Simulation summary

tin bismuth phosphide (SnBiP) (space group C2/m) by r2SCAN+rVV10 -> mean net atomic charge of Sn from Bader analysis 0.36 e, mean net atomic charge of Bi from Bader analysis -0.03 e, mean net atomic charge of P from Bader analysis -0.33 e